Calculated properties

Calculations on gaseous GeH2Br (name: bromogermyl radical) with binary-encounter-Bethe (BEB) theory on G0W0 levels//ωB97X-D3(BJ) (remark: not checked against measurements) yield a 10 eV total electron ionisation (EI) cross-section of 0.139 Å², a 12 eV total electron ionisation (EI) cross-section of 0.684 Å², a 15 eV total electron ionisation (EI) cross-section of 2.27 Å², a 20 eV total electron ionisation (EI) cross-section of 4.63 Å², a 30 eV total electron ionisation (EI) cross-section of 7.43 Å² and a 50 eV total electron ionisation (EI) cross-section of 9.02 Å².

Calculations on gaseous SnF2(NH2) (name: amidodifluorotin) with binary-encounter-Bethe (BEB) theory on G0W0 levels//ωB97X-D3(BJ) (remark: not checked against measurements) yield a 10 eV total electron ionisation (EI) cross-section of 0.0105 Å², a 12 eV total electron ionisation (EI) cross-section of 0.188 Å², a 15 eV total electron ionisation (EI) cross-section of 0.746 Å², a 20 eV total electron ionisation (EI) cross-section of 2.46 Å², a 30 eV total electron ionisation (EI) cross-section of 5.11 Å² and a 50 eV total electron ionisation (EI) cross-section of 7.58 Å².

Calculations on gaseous CuCl(vtms) (name: chloro(vinyltrimethylsilane)copper) with binary-encounter-Bethe (BEB) theory on G0W0 levels//ωB97X-D3(BJ) (remark: not checked against measurements) yield a 10 eV total electron ionisation (EI) cross-section of 0.111 Å², a 12 eV total electron ionisation (EI) cross-section of 0.855 Å², a 15 eV total electron ionisation (EI) cross-section of 2.76 Å², a 20 eV total electron ionisation (EI) cross-section of 7.42 Å², a 30 eV total electron ionisation (EI) cross-section of 14.6 Å² and a 50 eV total electron ionisation (EI) cross-section of 21.0 Å².

With binary-encounter-Bethe (BEB) theory on Hartree-Fock orbitals with an ωB97M-V threshold, we obtain for gaseous Te(OH)(OtBu) (name: (tert-butoxo)(hydroxo)tellurium) (remark: not checked against measurements) a 10 eV total electron ionisation (EI) cross-section of 0.575 Å², a 12 eV total electron ionisation (EI) cross-section of 1.16 Å², a 15 eV total electron ionisation (EI) cross-section of 2.59 Å², a 20 eV total electron ionisation (EI) cross-section of 6.29 Å², a 30 eV total electron ionisation (EI) cross-section of 12.0 Å² and a 50 eV total electron ionisation (EI) cross-section of 16.8 Å².

Calculations on gaseous GeFI2 (name: fluorodiiodogermyl radical) with binary-encounter-Bethe (BEB) theory on G0W0 levels//ωB97X-D3(BJ) (remark: not checked against measurements) yield a 10 eV total electron ionisation (EI) cross-section of 0.0942 Å², a 12 eV total electron ionisation (EI) cross-section of 1.41 Å², a 15 eV total electron ionisation (EI) cross-section of 4.00 Å², a 20 eV total electron ionisation (EI) cross-section of 7.65 Å², a 30 eV total electron ionisation (EI) cross-section of 12.0 Å² and a 50 eV total electron ionisation (EI) cross-section of 14.7 Å².

With binary-encounter-Bethe (BEB) theory on G0W0 levels//ωB97X-D3(BJ), we obtain for gaseous TeH(iPr) (name: hydrido(isopropyl)tellurium) (remark: not checked against measurements) a 10 eV total electron ionisation (EI) cross-section of 0.734 Å², a 12 eV total electron ionisation (EI) cross-section of 1.69 Å², a 15 eV total electron ionisation (EI) cross-section of 3.64 Å², a 20 eV total electron ionisation (EI) cross-section of 7.12 Å², a 30 eV total electron ionisation (EI) cross-section of 11.7 Å² and a 50 eV total electron ionisation (EI) cross-section of 14.8 Å².

Calculations on gaseous ZnI2 (name: zinc diiodide) with binary-encounter-Bethe (BEB) theory on G0W0 levels//ωB97X-D3(BJ) (remark: not checked against measurements) yield a 10 eV total electron ionisation (EI) cross-section of 0.00100 Å², a 12 eV total electron ionisation (EI) cross-section of 1.44 Å², a 15 eV total electron ionisation (EI) cross-section of 4.09 Å², a 20 eV total electron ionisation (EI) cross-section of 7.41 Å², a 30 eV total electron ionisation (EI) cross-section of 11.3 Å² and a 50 eV total electron ionisation (EI) cross-section of 13.5 Å².

Calculations on gaseous WCl5(thf) (name: pentachloro(tetrahydrofuran)tungsten) with binary-encounter-Bethe (BEB) theory on Hartree-Fock orbitals with an ωB97M-V threshold (remark: not checked against measurements; its ionization threshold is unsure) yield a 10 eV total electron ionisation (EI) cross-section of 0.151 Å², a 12 eV total electron ionisation (EI) cross-section of 0.416 Å², a 15 eV total electron ionisation (EI) cross-section of 2.97 Å², a 20 eV total electron ionisation (EI) cross-section of 9.64 Å², a 30 eV total electron ionisation (EI) cross-section of 19.3 Å² and a 50 eV total electron ionisation (EI) cross-section of 27.7 Å².

Calculations on gaseous BCl2(NiPr2) (name: dichloro(diisopropylamino)borane) with binary-encounter-Bethe (BEB) theory on Hartree-Fock orbitals with an ωB97M-V threshold (remark: not checked against measurements) yield a 10 eV total electron ionisation (EI) cross-section of 0.110 Å², a 12 eV total electron ionisation (EI) cross-section of 0.428 Å², a 15 eV total electron ionisation (EI) cross-section of 2.19 Å², a 20 eV total electron ionisation (EI) cross-section of 7.64 Å², a 30 eV total electron ionisation (EI) cross-section of 15.9 Å² and a 50 eV total electron ionisation (EI) cross-section of 23.1 Å².

Calculations on gaseous TiF2(NMe2) (name: (dimethylamido)difluorotitanium) with binary-encounter-Bethe (BEB) theory on G0W0 levels//ωB97X-D3(BJ) (remark: not checked against measurements) yield a 10 eV total electron ionisation (EI) cross-section of 0.195 Å², a 12 eV total electron ionisation (EI) cross-section of 0.565 Å², a 15 eV total electron ionisation (EI) cross-section of 1.43 Å², a 20 eV total electron ionisation (EI) cross-section of 4.24 Å², a 30 eV total electron ionisation (EI) cross-section of 8.60 Å² and a 50 eV total electron ionisation (EI) cross-section of 12.6 Å².

Calculations on gaseous GaF(NH2) (name: amidofluorogallium) with binary-encounter-Bethe (BEB) theory on G0W0 levels//ωB97X-D3(BJ) (remark: not checked against measurements) yield a 10 eV total electron ionisation (EI) cross-section of 0.0654 Å², a 12 eV total electron ionisation (EI) cross-section of 0.371 Å², a 15 eV total electron ionisation (EI) cross-section of 0.976 Å², a 20 eV total electron ionisation (EI) cross-section of 2.33 Å², a 30 eV total electron ionisation (EI) cross-section of 4.33 Å² and a 50 eV total electron ionisation (EI) cross-section of 6.26 Å².

Calculations on gaseous Ir(OAc) (name: (acetato)iridium) with binary-encounter-Bethe (BEB) theory on Hartree-Fock orbitals with an ωB97M-V threshold (remark: not checked against measurements; its ionization threshold is unsure; a ground state's spin is unsure) yield a 10 eV total electron ionisation (EI) cross-section of 0.366 Å², a 12 eV total electron ionisation (EI) cross-section of 1.03 Å² and a 15 eV total electron ionisation (EI) cross-section of 2.43 Å².

With binary-encounter-Bethe (BEB) theory on G0W0 levels//ωB97X-D3(BJ), we obtain for gaseous C2F3I (name: trifluoroiodoethylene) (remark: not checked against measurements) a 10 eV total electron ionisation (EI) cross-section of 0.0459 Å², a 12 eV total electron ionisation (EI) cross-section of 0.544 Å², a 15 eV total electron ionisation (EI) cross-section of 1.68 Å², a 20 eV total electron ionisation (EI) cross-section of 3.64 Å², a 30 eV total electron ionisation (EI) cross-section of 7.06 Å² and a 50 eV total electron ionisation (EI) cross-section of 10.2 Å².

Calculations on gaseous RuHF (name: fluorohydridoruthenium) with binary-encounter-Bethe (BEB) theory on G0W0 levels//ωB97X-D3(BJ) (remark: not checked against measurements; a ground state's spin is unsure) yield a 10 eV total electron ionisation (EI) cross-section of 0.0197 Å², a 12 eV total electron ionisation (EI) cross-section of 0.300 Å², a 15 eV total electron ionisation (EI) cross-section of 1.16 Å², a 20 eV total electron ionisation (EI) cross-section of 2.78 Å², a 30 eV total electron ionisation (EI) cross-section of 4.88 Å² and a 50 eV total electron ionisation (EI) cross-section of 6.61 Å².

Calculations on gaseous CI2 (name: diiodomethylene) with binary-encounter-Bethe (BEB) theory on G0W0 levels//ωB97X-D3(BJ) (remark: not checked against measurements) yield a 10 eV total electron ionisation (EI) cross-section of 0.279 Å², a 12 eV total electron ionisation (EI) cross-section of 1.50 Å², a 15 eV total electron ionisation (EI) cross-section of 3.98 Å², a 20 eV total electron ionisation (EI) cross-section of 7.23 Å², a 30 eV total electron ionisation (EI) cross-section of 11.0 Å² and a 50 eV total electron ionisation (EI) cross-section of 13.0 Å².

With binary-encounter-Bethe (BEB) theory on G0W0 levels//ωB97X-D3(BJ), we obtain for gaseous BMe2(dmae) (name: (2-dimethylaminoethoxy)dimethylborane) (remark: not checked against measurements) a 10 eV total electron ionisation (EI) cross-section of 0.134 Å², a 12 eV total electron ionisation (EI) cross-section of 0.737 Å², a 15 eV total electron ionisation (EI) cross-section of 2.91 Å², a 20 eV total electron ionisation (EI) cross-section of 8.12 Å², a 30 eV total electron ionisation (EI) cross-section of 16.0 Å² and a 50 eV total electron ionisation (EI) cross-section of 22.6 Å².

With binary-encounter-Bethe (BEB) theory on Hartree-Fock orbitals with an ωB97M-V threshold, we obtain for gaseous BMe2(CH2Ph) (name: (benzyl)dimethylborane) (remark: not checked against measurements) a 10 eV total electron ionisation (EI) cross-section of 0.482 Å², a 12 eV total electron ionisation (EI) cross-section of 1.26 Å², a 15 eV total electron ionisation (EI) cross-section of 3.19 Å², a 20 eV total electron ionisation (EI) cross-section of 8.05 Å², a 30 eV total electron ionisation (EI) cross-section of 15.3 Å² and a 50 eV total electron ionisation (EI) cross-section of 21.5 Å².

With binary-encounter-Bethe (BEB) theory on G0W0 levels//ωB97X-D3(BJ), we obtain for gaseous SiEt(OMe) (name: ethyl(methoxo)silicon) (remark: not checked against measurements) a 10 eV total electron ionisation (EI) cross-section of 0.401 Å², a 12 eV total electron ionisation (EI) cross-section of 0.942 Å², a 15 eV total electron ionisation (EI) cross-section of 2.49 Å², a 20 eV total electron ionisation (EI) cross-section of 5.75 Å², a 30 eV total electron ionisation (EI) cross-section of 10.4 Å² and a 50 eV total electron ionisation (EI) cross-section of 13.9 Å².

With binary-encounter-Bethe (BEB) theory on G0W0 levels//ωB97X-D3(BJ), we obtain for gaseous PtCl(CO)2 (name: dicarbonylchloroplatinum) (remark: not checked against measurements) a 10 eV total electron ionisation (EI) cross-section of 0.0935 Å², a 12 eV total electron ionisation (EI) cross-section of 0.826 Å², a 15 eV total electron ionisation (EI) cross-section of 2.66 Å², a 20 eV total electron ionisation (EI) cross-section of 5.67 Å², a 30 eV total electron ionisation (EI) cross-section of 10.4 Å² and a 50 eV total electron ionisation (EI) cross-section of 14.5 Å².

With binary-encounter-Bethe (BEB) theory on G0W0 levels//ωB97X-D3(BJ), we obtain for gaseous PbI4 (name: lead tetraiodide) (remark: not checked against measurements; too low, as an outer core shell is left out) a 10 eV total electron ionisation (EI) cross-section of 0.00520 Å², a 12 eV total electron ionisation (EI) cross-section of 3.04 Å², a 15 eV total electron ionisation (EI) cross-section of 8.58 Å², a 20 eV total electron ionisation (EI) cross-section of 15.3 Å², a 30 eV total electron ionisation (EI) cross-section of 22.7 Å² and a 50 eV total electron ionisation (EI) cross-section of 26.2 Å².

Calculations on gaseous NiF(dmap) (name: (1-dimethylamino-2-propoxo)fluoronickel) with binary-encounter-Bethe (BEB) theory on Hartree-Fock orbitals with an ωB97M-V threshold (remark: not checked against measurements; its ionization threshold is unsure) yield a 10 eV total electron ionisation (EI) cross-section of 0.0526 Å², a 12 eV total electron ionisation (EI) cross-section of 0.274 Å² and a 15 eV total electron ionisation (EI) cross-section of 1.18 Å².

Calculations on gaseous VH4 (name: vanadium tetrahydride) with binary-encounter-Bethe (BEB) theory on Hartree-Fock orbitals with an ωB97M-V threshold (remark: not checked against measurements) yield a 10 eV total electron ionisation (EI) cross-section of 0.0135 Å² and a 12 eV total electron ionisation (EI) cross-section of 0.0902 Å².